DFT results

compound & symmetry & system & functional & remark & average nearest-neighbor distance at the 6-coordinate dopant site [angstrom] \\
\hline
ScAl2N3 & Immm & B substituting for Al, 1 in 10 & r²SCAN & doubtful: the result may have an error that comes from the set-up or the analysis & 1.968 \\
MgMnO$_3$ ilmenite & - & Au substituting for Mg (Au$_{\mathrm{Mg}}$), site fraction 1/8 & PBEsol & doubtful & 2.215 \\